First-principles data

At the r2SCAN on HSE06 geometries level, interstitial Pt in 4H-SiC in P63mc (4H polytype, charge +1, spin 1/2, about C1 symmetry, nucleus: Si with 4 C at 1.85 to 1.93 Å and 1 Pt at 2.53 Å, 1.87 Å from the atom with the most spin) (remark: the isotropic part lacks core polarization) shows an isotropic ²⁹Si hyperfine coupling a of 13.9 MHz and an axial ²⁹Si hyperfine coupling b (A∥ = a + 2b) of 0.89 MHz.
At the r2SCAN on HSE06 geometries level, Au on Si's site next to Sb on Si's site in diamond cubic Si in Fd-3m (charge +1, spin 1/2, about Cs symmetry, nucleus: Si with 4 Si at 2.35 to 2.36 Å, 3.77 Å from the atom with the most spin, mean of 2 alike) (remark: the ground state is unsure; the isotropic part lacks core polarization) shows an isotropic ²⁹Si hyperfine coupling a of -21.3 MHz and an axial ²⁹Si hyperfine coupling b (A∥ = a + 2b) of -4.55 MHz.